Calculated properties

[PET-OMAD-S (machine-learned potential)] CuIn5Se8 [#111], -2% (001) biaxial strain: ΔE vs. the undeformed cell = 3.115 meV/atom, direction-averaged in-plane stress σ_ip (positive for tension) = -0.950 GPa
[DFT-PBE] ordered Mg0.5Zn0.5O [#160]: lowest optical-branch frequency at the BZ center (negative for an imaginary mode) = 119.0 1/cm, mean high-frequency relative permittivity = 3.829
[rigid-ion Morse (force field)] ordered Ba0.5Sr0.5Zr0.5Ti0.5O3 [#25], -1.5% [001] uniaxial strain (remark: doubtful): ΔE vs. the undeformed cell = 2.712 meV/atom, uniaxial normal stress (compression negative) = -4.412 GPa
[MACE-MPA-0 (machine-learned potential)] MnS2 [Fd-3m], +1.5% uniaxial strain along [111]: ΔE vs. the undeformed cell = 0.935 meV/atom, uniaxial normal stress (compression negative) = 1.049 GPa
[DFT (LDA)] ordered In0.625Ga0.375Te [#156] (remark: doubtful: it includes the strain energy of another functional's geometry): ΔE_f = -0.3 eV per atom
[AM05] Sr2TaSnO6 [#123]: electronic DOS in a window of about ±0.2 eV centered on the Fermi energy = 0.385 states/eV per atom
[DFT-PBE] TaWCo6 [#187], ferromagnetic (0001) planes stacked antiferromagnetically: electronic DOS in a window of about ±0.2 eV centered on the Fermi energy = 0.998 states/eV per atom, maximum local spin moment = 0.000 Bohr magnetons, energy difference ΔE relative to the calculation started from ferromagnetic (FM) order = 0.10 meV per Co atom
[DFT-PBE] O1-LiTiS2: electronic DOS in a window of about ±0.2 eV centered on the Fermi energy = 0.493 states/eV per atom, mean Fermi speed = 3.834 10⁵ m/s
[DFT-PBE] MnP-type ZrTe [Pnma], -0.5% uniaxial strain along [100]: electronic DOS in a window of about ±0.2 eV centered on the Fermi energy = 0.417 states/eV per atom, ΔE vs. the undeformed cell = 0.179 meV/atom, uniaxial normal stress (compression negative) = -0.325 GPa
[DFT-HSE06] BiSb3Te6, 2D sheet, biaxial in-plane strain ε = +1.5%: calculated band gap = 1.0 eV
[MACE-MPA-0 (machine-learned potential)] MnFeCo6 [#123]: bulk modulus = 144 GPa
[revPBE] dhcp Al, +2% (0001) biaxial strain: electronic DOS in a window of about ±0.2 eV centered on the Fermi energy = 0.427 states/eV per atom, mean Fermi speed = 12.73 10⁵ m/s